Computed values

* V₂Ti₂C₃ (C2/m), (201) slab: DFT-r2SCAN surface energy 2.5 J/m2
* Sn₂Ti₃O₈ (Pbam): DFT-r2SCAN volume 18 Å³/atom
* Ti13Re3Pt16N6 (Pm-3m), (111) surface: DFT-r2SCAN surface energy 2.3 J/m2
* Rh₂TlO₄ (Pnma): DFT-r2SCAN density 9.53 g/cm³, energy above competing phases 93 meV/atom, cohesive energy 4.29 eV/atom, states at Fermi level 0.30 per eV per atom
* Sc₃As₅O₁₂ (I4̄3m): DFT-r2SCAN shear modulus 47 GPa, Young's modulus 119 GPa
* CuSr₄Li₇Si₄O₁₆ (P2): DFT-r2SCAN net magnetic moment 0.0 μB/atom
* CoAsO4 (I41md), (110) surface, on: anion: r2SCAN+U adsorption energy of H on an anion -1.60 eV
* KAl7Si2F30 (C2/c): DFT-r2SCAN bulk modulus 42 GPa